Computed values

We ran HSE06 on tetragonal LiEu(SO<sub>4</sub>)<sub>2</sub> (space group P-4n2) and found that its calculated minimum vertical gap between the valence and conduction bands is 2.81 eV.
We ran HSE06 on cubic (NH<sub>4</sub>)<sub>2</sub>SnCl<sub>6</sub> (space group Fm-3m) and found that its calculated minimum vertical gap between the valence and conduction bands is 3.64 eV, its calculated band gap including spin-orbit coupling is 3.62 eV and its calculated direct band gap with SOC is 3.62 eV.
When rhombohedral NaUSb<sub>2</sub>S<sub>6</sub> (space group R3) is calculated with HSE06, the calculated minimum vertical gap between the valence and conduction bands is 2.10 eV.
We ran HSE06 on trigonal SrAgGaF<sub>6</sub> (space group P-31c) and found that its calculated minimum vertical gap between the valence and conduction bands is 4.59 eV, its calculated band gap including spin-orbit coupling is 4.47 eV and its calculated direct band gap with SOC is 4.47 eV.
When Rh3TlSnS2 (space group R-3m) is calculated with HSE06, the calculated minimum vertical gap between the valence and conduction bands is 0.38 eV, the calculated band gap including spin-orbit coupling is 0.10 eV and the calculated direct band gap with SOC is 0.21 eV.
We ran HSE06 on LaMnSbO (space group P4/nmm) and found that its calculated minimum vertical gap between the valence and conduction bands is 1.46 eV and its calculated band gap including spin-orbit coupling is 1.14 eV.
We ran HSE06 on Ba2SrRhO6 (space group Fm-3m) and found that its calculated minimum vertical gap between the valence and conduction bands is 1.22 eV.
We ran GW (G0W0 from r2SCAN) on M-Nb<sub>2</sub>O<sub>5</sub> and found that its calculated minimum vertical gap between the valence and conduction bands is 3.68 eV, its quasi-particle pole strength at the valence band top is 0.73, its quasiparticle residue at the bottom of the conduction band is 0.80, its calculated band gap including spin-orbit coupling is 3.21 eV and its calculated direct band gap with SOC is 3.68 eV. Measurements on Nb2O5 (orthorhombic, Pbam) find a band gap of 3.5 eV. Measurements on Nb2O5 (phase not stated) find a band gap of 3.4 eV (approximate).